DFT results

compound, symmetry, case, functional, average K binding energy [eV per atom], average open-circuit voltage (OCV) for full potassium removal [V], "volume expansion on K insertion, relative to the empty host [%]", ΔE vs. competing phases (all K extracted) [meV atom⁻¹], V_avg for complete K removal [V]
KMnF4, P21/c, element: K, r²SCAN+U, 5.86, 5.86, 47.2, 43, 5.86